Simulation summary

* Fe2P-type Pt2Ge in P-62m, no. 189: PET-OMat-S (machine-learned potential) bulk modulus K 179 GPa
* FrAlGe in P4/nmm: r²SCAN a-axis length 4.342 Å, c-axis length 10.08 Å, ρ_calc 5.641 g cm⁻³, mean nearest-neighbor separation 2.958 Å, minimum nearest-neighbour distance 2.633 Å
* ordered GaP0.25As0.75 in P-4m2, no. 115, Ge dopant on a P site, site fraction 1/4: r²SCAN substitution energy E_sub 1.56 eV
* MnGaGe in I4/mmm, no. 139: PBEsol heat of formation -0.15 eV atom⁻¹
* Cu3Au-type Pt3Sn, Ca dopant on a Sn site, site fraction 1/8: r²SCAN substitution energy E_sub -1.11 eV
* LaAuSn in F-43m, no. 216, (110) facet, 4.9-Å-thick slab: PBEsol ionization energy 3.24 eV
* CrPdP, (10-10) slab, approx. thickness 11 Å, Mo instead of the outermost Cr: r²SCAN (remark: doubtful) N(E) within ~0.2 eV of EF 0.421 states/eV per atom, spin polarisation near the Fermi level 27.33 %, largest local magnetic moment (spin contribution) 3.409 μB
* Ca2MgRh4As3 in P-4m2, no. 115, Bi dopant on an As site (4-fold site), site fraction 1/12: rMS-RPBEl N(E) within ~0.4 eV of EF 0.440 states/eV per atom
* Pb2Ta15O32 in R-3, no. 148: HSE06 calculated VBM–CBM gap 0.00 eV
* RuNi5 in Pmmn, no. 59, (010) facet, 3.7-Å-thick slab: r²SCAN total magnetic moment per atom 1.05 μ_B/atom
* Sc2ZrAl6 in P6/mmm, no. 191: LDA N(E) within ~0.4 eV of EF 0.385 states/eV per atom
* BaPdGeSi2 in I4mm, (100) surface, 8.8 Å film: HSE06 (remark: doubtful) N(E) within ~0.2 eV of EF 0.301 states/eV per atom